First-principles data

According to ωB97M-V//ωB97X-D3(BJ), the gas-phase dissociation Pd(O2CH)⁺ → Pd + O2CH⁺ (rearranged) (remark: not checked against measurements) has a dissociation energy at 0 K of 1.20 eV. According to r2SCAN, a trivalent carbon defect bonded to three silicon atoms near the interface of SiO2 on the polar faces of 4H-SiC (1.0 Å into the 4H-SiC from interface 2, the C face, (000-1), of 4H-SiC against SiO2) (remark: one site in one model; the same calculation in HSE06 failed its lab check) has a Fermi level above the 4H-SiC VBM at which charge states 0 and -1 have equal formation energy of 1.37 eV. At the rev-vdW-DF2 level, the reaction SiHCH3* → SiCH3* + H* on Co(0001) (remark: not checked against measurements) shows a ΔE_rxn (species adsorbed separately) of -0.22 eV. At the r2SCAN level, wurtzite GaN alloyed with Sc at 50% of the cation sites ((0001) film at +3% biaxial strain, one quasi-random Ga24Sc24N48 cell, single domain) (remark: not checked against measurements) shows a piezoelectric modulus e33 of 4.03 C/m², a piezoelectric modulus e31 of -0.57 C/m², a piezoelectric modulus e15 of -0.04 C/m² and a substrate-clamped piezoelectric coefficient (e31,f) of -4.50 C/m². At the r2SCAN+rVV10 level, a full inhibitor layer of butanoic acid (bound by nPrCOOH + OH* → C4H7O2* + H2O) on amorphous HfO2 with 6.7 OH/nm² (1.19 nm² cell, 5.0 molecules per nm²) (remark: this method missed its lab check on layers' densities and losses; one patch of a glass that a learned potential made) shows an average reaction energy per molecule of -0.67 eV and a re-adsorption reaction energy of the least strongly bound molecule of -0.18 eV. At the transition-state theory on r2SCAN+rVV10 level, the reaction CH3O3S* + H2 → MeSO3H + H* at a full inhibitor layer of methanesulfonic acid (bound by MeSO3H + OH* → CH3SO3* + H2O; 3.4 per nm²) on amorphous SiO2 with 4.1 OH/nm² (1.45 nm² cell, gas at 10 Pa) (remark: this method missed its lab check on layers' densities and losses; one patch of a glass that a learned potential made; the slab has a lower form) shows an E_a(from adsorbed state, 250 °C) in the Arrhenius rate law of 1.75 eV, a log10 of the prefactor of the reaction from the adsorbed state in s⁻¹ at 250 °C of 9.9, a log k (base 10, k in s⁻¹) for the surface reaction from the adsorbed state at 250 °C of -6.9, a log10(k_rev/s⁻¹) at 250 °C of 2.3, an Arrhenius activation energy for product desorption into the gas phase at 250 °C of 0.64 eV and a log10(A_des / s⁻¹) for the gaseous product at 250 °C of 16.8. At the LC-ωPBE-D3(BJ)/SMD//B3LYP-D4 level, the Si(NH2)3-NHSiH3 + H3O⁺ acid hydrolysis reaction in water (Si–N cleavage, silicon nitride cluster model) (3 further explicit waters, etchant at 1 mol/L, associative path) (remark: this method missed its lab check; the change with temperature is unreliable; probably overstates the barrier, as another protonated group would leave first; another path, with a much lower barrier, may be taken instead; ωB97M-V's Si-N barriers are far below those from measured etch rates) shows a log10 of the reaction rate per bond in 1/s from the Eyring equation at 80 °C with 1 M etchant of 4.3 and a log10 of the reaction rate per bond in 1/s from the Eyring equation at 160 °C with 1 M etchant of 5.7. At the rev-vdW-DF2 level, Ni(CH3CH(CH3)NC(CH2)NCH(CH3)CH3)(iPr-amd) adsorbed on Si-terminated NiSi2(111) (iPr-amd: N,N'-diisopropylacetamidinate) shows a maximum Ni–N bond distance in the adsorbate of 2.10 Å. According to r2SCAN+rVV10, an unsupported (100) nanosheet comprising 4 cationic layers of orthorhombic Pca21-ZrO2 (polar axis c, bare) (remark: not checked against measurements; it may have no barrier to the lower form; only metastable) has a mean nearest-neighbor cation–anion distance in cation layer 1 from the face with higher E_vac of 2.057 Å, a mean nearest-neighbor cation–anion distance in cation layer 2 from the face with higher E_vac of 2.139 Å, a mean nearest-neighbor cation–anion distance in cation layer 3 from the face with higher E_vac of 2.127 Å and a mean nearest-neighbor cation–anion distance in cation layer 4 from the face with higher E_vac of 2.060 Å. According to HSE06, a complex of Al at a substitutional site and N at a substitutional site in silicon (Si) (charge -1, spin 1/2, about Cs symmetry, nucleus: Si with 3 Si at 2.33 Å, with the most spin) (remark: the isotropic part lacks core polarization) has an isotropic HFCC of ²⁹Si of -269 MHz and an anisotropic part b of the silicon-29 hyperfine interaction (where A∥ = a + 2b) of -58.5 MHz. According to transition-state theory with Eckart tunneling on CCSD(T)//ωB97X-D3(BJ), the reaction of NbF5 with CH3OH to form Nb(CH3O)F4 and HF in the gas phase (remark: the same calculation in ωB97M-V missed its lab check on rates; its basis overbinds saddles with such heavy atoms, so the barrier is probably too low) has a base-10 logarithm of the limiting high-pressure rate constant k_∞ in cm³ molecule⁻¹ s⁻¹ at 100 °C of -13.1, a base-10 logarithm of the limiting high-pressure rate constant k_∞ in cm³ molecule⁻¹ s⁻¹ at 200 °C of -13.3, a base-10 logarithm of the limiting high-pressure rate constant k_∞ in cm³ molecule⁻¹ s⁻¹ at 300 °C of -13.3 and a base-10 logarithm of the limiting high-pressure rate constant k_∞ in cm³ molecule⁻¹ s⁻¹ at 400 °C of -13.3. At the LDA level, wurtzite AlN with B on 25% of the cation sites, with the dopants confined to every second basal plane (stress-free, Al36B12N48 cell, single domain) (remark: not checked against measurements) shows a piezoelectric modulus e33 of 1.65 C/m², a piezoelectric modulus e31 of -0.46 C/m², a piezoelectric modulus e15 of -0.33 C/m² and a substrate-clamped piezoelectric coefficient (e31,f) of -0.95 C/m². According to ωB97M-V//ωB97X-D3(BJ), the gas-phase ion-pair formation e⁻ + Mo(CO)2(N2) → Mo(CO)2⁻ + N2⁺ + e⁻ (remark: not checked against measurements; unsure, as CCSD(T) disagrees) has a thermodynamic threshold energy at 0 K of 16.00 eV. At the transition-state theory on rev-vdW-DF2//r2SCAN+rVV10 level, the reaction Mo(CO)5* + H2 → Mo(CO)5(H2) (which leaves the surface) on Cu2O(100) with 5.6 bridging OH per nm² (a model of copper's native oxide), carrying the product of Mo(CO)6 → Mo(CO)5* + CO (1.43 nm² cell, gas at 10 Pa) (remark: not checked against measurements; a structure isn't fully relaxed; an upper limit; the final products' energy is unknown) shows a log10 of the net rate per site in s⁻¹ at 150 °C, ignoring competing reactions of -4.5, a log10 of the net rate per site in s⁻¹ at 250 °C, ignoring competing reactions of -2.9, a log10 of the net rate per site in s⁻¹ at 350 °C, ignoring competing reactions of -1.8 and a log10 of the net rate per site in s⁻¹ at 450 °C, ignoring competing reactions of -1.0. According to PBEsol on r2SCAN geometries, an extra Rh atom in amorphous Ta75Si25 (relaxed from the largest voids, mean over sites) (remark: not checked against measurements; a learned potential made the glass) has an insertion energy relative to bulk Rh of -0.13 eV. At the CCSD(T)//PBE0-D3(BJ) level, the gas-phase reaction SiCl4(NHMe2) → SiCl4 + HNMe2 (remark: not checked against measurements) shows a bond dissociation enthalpy at 298 K of 19.5 kJ mol⁻¹.